Simulation summary

ordered Ga0.125Al0.875N (#8), Ti interstitial (Ti_{i}), atomically ordered alloy
functional: r2SCAN with HSE06 band edges
remark: a lower state may be missing; an unsure finite-size correction
zero-phonon line for electron capture in charge state +3: 3.05 eV
reorganisation energy λ for electron capture by a centre of charge +3: 0.93 eV
emission linewidth at 300 K for electron capture by the +3 charge state: 0.65 eV

zinc-blende Ge0.5Si0.5, Si-site Ba (Ba_{Si})
functional: r2SCAN with HSE06 band edges
remark: not converged with the cell's size
zero-phonon energy for hole capture at a centre of charge -1: 0.75 eV

ordered In0.125Al0.875N (#8), In-site Mg (Mg_{In}), atomically ordered alloy
functional: HSE
remark: not checked against measurements
zero-phonon line for electron capture in charge state 0: 3.90 eV
reorganisation energy λ for electron capture by a centre of charge 0: 0.76 eV
mean phonon energy E_ph for capture of an electron by the 0 charge state: 72 meV
Huang–Rhys factor (lower bound) for electron capture in the 0 charge state: 10.6
configuration-coordinate crossing-point barrier for electron capture by the 0 charge state: 3.25 eV
vertical emission energy for radiative electron capture by the 0 state: 3.14 eV

diamond-cubic Ge, substitutional Na impurity (Na_{Ge})
functional: r2SCAN with HSE06 band edges
remark: an unsure finite-size correction; this method missed its lab check on levels
zero-phonon energy for hole capture at a centre of charge -3: 0.49 eV
reorganisation energy λ for hole capture by a centre of charge -3: 0.15 eV
⟨ħω⟩ (h⁺ capture, initial q = -3): 18 meV
Huang–Rhys factor S (lower bound, hole capture, q = -3): 8.5
classical hole capture barrier (q = -3): 0.19 eV
photoluminescence linewidth at 300 K for recombination of a valence-band hole with the defect in charge state -3: 0.21 eV

h-BN (P63/mmc), Ta on B's site
functional: HSE
zero-phonon energy for hole capture at a centre of charge 0: 3.11 eV
reorganisation energy λ for hole capture by a centre of charge 0: 0.52 eV
⟨ħω⟩ (h⁺ capture, initial q = 0): 112 meV
Huang–Rhys factor S (lower bound, hole capture, q = 0): 4.6
classical hole capture barrier (q = 0): 3.19 eV
luminescence peak if a centre of charge 0 captures a hole radiatively: 2.58 eV

Si2CN4 (#41), C-site Ge (Ge_{C})
functional: r2SCAN with HSE06 band edges
zero-phonon line for electron capture in charge state 0: 2.98 eV
reorganisation energy λ for electron capture by a centre of charge 0: 1.63 eV
mean phonon energy E_ph for capture of an electron by the 0 charge state: 66 meV
Huang–Rhys factor (lower bound) for electron capture in the 0 charge state: 24.9
configuration-coordinate crossing-point barrier for electron capture by the 0 charge state: 0.28 eV
emission linewidth at 300 K for electron capture by the 0 charge state: 0.83 eV

corundum-type Ga2O3, Fe interstitial (Fe_{i})
functional: DD-RSH-CAM
remark: a lower state may be missing; this method missed its lab check on levels
zero-phonon energy for hole capture at a centre of charge +2: 3.36 eV
reorganisation energy λ for hole capture by a centre of charge +2: 1.32 eV
⟨ħω⟩ (h⁺ capture, initial q = +2): 69 meV
Huang–Rhys factor S (lower bound, hole capture, q = +2): 19.1
classical hole capture barrier (q = +2): 0.78 eV
luminescence peak if a centre of charge +2 captures a hole radiatively: 2.03 eV

B-Ta2O5 (C2/c), In on Ta's site
functional: HSE
zero-phonon line for electron capture in charge state -1: 3.50 eV
reorganisation energy λ for electron capture by a centre of charge -1: 1.69 eV
mean phonon energy E_ph for capture of an electron by the -1 charge state: 50 meV
Huang–Rhys factor (lower bound) for electron capture in the -1 charge state: 33.7
configuration-coordinate crossing-point barrier for electron capture by the -1 charge state: 0.48 eV
vertical emission energy for radiative electron capture by the -1 state: 1.81 eV

zinc-blende ZnTe, Zn-site Sb (Sb_{Zn})
functional: r2SCAN+rVV10 with HSE06 band edges
zero-phonon energy for hole capture at a centre of charge 0: 1.31 eV
reorganisation energy λ for hole capture by a centre of charge 0: 0.41 eV
⟨ħω⟩ (h⁺ capture, initial q = 0): 10 meV
Huang–Rhys factor S (lower bound, hole capture, q = 0): 42.7
classical hole capture barrier (q = 0): 0.48 eV
photoluminescence linewidth at 300 K for recombination of a valence-band hole with the defect in charge state 0: 0.35 eV

zinc-blende InP (#216), C interstitial (C_{i})
functional: DD-RSH-CAM
remark: a lower state may be missing; this method missed its lab check on levels
zero-phonon energy for hole capture at a centre of charge 0: 0.91 eV
reorganisation energy λ for hole capture by a centre of charge 0: 0.43 eV
luminescence peak if a centre of charge 0 captures a hole radiatively: 0.48 eV
photoluminescence linewidth at 300 K for recombination of a valence-band hole with the defect in charge state 0: 0.40 eV

wurtzite AlN (P63mc), As on N's site
functional: r2SCAN with HSE06 band edges
zero-phonon line for electron capture in charge state +1: 4.17 eV
reorganisation energy λ for electron capture by a centre of charge +1: 0.63 eV
mean phonon energy E_ph for capture of an electron by the +1 charge state: 75 meV
Huang–Rhys factor (lower bound) for electron capture in the +1 charge state: 8.4
configuration-coordinate crossing-point barrier for electron capture by the +1 charge state: 4.97 eV
emission linewidth at 300 K for electron capture by the +1 charge state: 0.54 eV

Si2ON2 (Cmc21), Ca on Si's site
functional: DD-RSH-CAM
zero-phonon line for electron capture in charge state -1: 4.70 eV
reorganisation energy λ for electron capture by a centre of charge -1: 1.40 eV
mean phonon energy E_ph for capture of an electron by the -1 charge state: 89 meV
configuration-coordinate crossing-point barrier for electron capture by the -1 charge state: 1.94 eV
vertical emission energy for radiative electron capture by the -1 state: 3.30 eV
emission linewidth at 300 K for electron capture by the -1 charge state: 0.86 eV